At the r2SCAN level, Zn11CuMg (space group No. 12) shows a stiffness matrix element C44 of 33.9 GPa, a stiffness matrix element C55 of 20.2 GPa, a stiffness matrix element C66 of 13.1 GPa, a stiffness matrix element C15 of -4.8 GPa, a stiffness matrix element C25 of -1.2 GPa and a stiffness matrix element C35 of 4.2 GPa.
At the r2SCAN level, Ag2RuLa8C (space group No. 2) shows a stiffness matrix element C44 of 14.6 GPa, a stiffness matrix element C55 of 14.7 GPa, a stiffness matrix element C66 of 13.9 GPa, a stiffness matrix element C14 of -0.6 GPa, a stiffness matrix element C15 of 0.8 GPa and a stiffness matrix element C16 of 2.5 GPa.
At the r2SCAN level, Sc3Ru5Si2 (space group P4/mbm) shows a stiffness matrix element C11 of 271 GPa, a stiffness matrix element C12 of 134 GPa, a stiffness matrix element C13 of 117 GPa, a stiffness matrix element C33 of 310 GPa, a stiffness matrix element C44 of 86.3 GPa and a stiffness matrix element C66 of 93.8 GPa.
According to r2SCAN, Ru2Gd5O12 (space group No. 12) has a stiffness matrix element C11 of 293 GPa, a stiffness matrix element C12 of 99.8 GPa, a stiffness matrix element C13 of 117 GPa, a stiffness matrix element C22 of 269 GPa, a stiffness matrix element C23 of 105 GPa and a stiffness matrix element C33 of 250 GPa.
According to r2SCAN, NiTi6As2 (space group No. 189) has a stiffness matrix element C11 of 269 GPa, a stiffness matrix element C12 of 97.3 GPa, a stiffness matrix element C13 of 103 GPa, a stiffness matrix element C33 of 207 GPa and a stiffness matrix element C44 of 101 GPa.
At the r2SCAN level, Sc3RhSi3 (space group C2/m) shows a stiffness matrix element C46 of -0.7 GPa.
At the r2SCAN level, Ba2AuSi2 (space group C2/m) shows a stiffness matrix element C44 of 31.3 GPa, a stiffness matrix element C55 of 25.2 GPa, a stiffness matrix element C66 of 20.3 GPa, a stiffness matrix element C15 of 1.3 GPa, a stiffness matrix element C25 of -0.6 GPa and a stiffness matrix element C35 of 5.7 GPa.
According to r2SCAN, Ir2CoSc4 (space group No. 166) has a stiffness matrix element C11 of 178 GPa, a stiffness matrix element C12 of 82.8 GPa, a stiffness matrix element C13 of 91.6 GPa, a stiffness matrix element C33 of 164 GPa, a stiffness matrix element C44 of 58.5 GPa and a stiffness matrix element C14 of 15.9 GPa.
At the r2SCAN level, Ti4BTe2 (space group No. 87) shows a stiffness matrix element C16 of 6.7 GPa.
According to r2SCAN+U, FeLiSi2O6 (space group No. 15) has a stiffness matrix element C46 of 0.6 GPa.
At the r2SCAN+rVV10 level, BiY4Sb2Se (space group No. 10) shows a stiffness matrix element C46 of 19.7 GPa.
At the r2SCAN level, Al2Pd4La3 (space group No. 12) shows a stiffness matrix element C11 of 108 GPa, a stiffness matrix element C12 of 72.0 GPa, a stiffness matrix element C13 of 66.0 GPa, a stiffness matrix element C22 of 132 GPa, a stiffness matrix element C23 of 69.5 GPa and a stiffness matrix element C33 of 113 GPa.